Simulation summary

Ga3As2Sb [I-4m2] was studied in MACE-MPA-0 (machine-learned potential), where its average volume per atom equals 25.7 Å3/atom.
BiSbAs₂O₁₀ [P-1, triclinic] (ε_biax = -1% in the (100) plane) was studied in WC, where its average volume per atom equals 14.1 Å3/atom.
SrCaHg₄Bi₄ [P2/m, monoclinic] was studied in PBE (remark: doubtful), where its electronic density of states near the Fermi level (within about 0.2 eV) equals 0.356 states/eV per atom.
KMgSb [P4/nmm, tetragonal] was studied in GW (G₀W₀@PBE), where its calculated VBM–CBM gap equals 2.17 eV.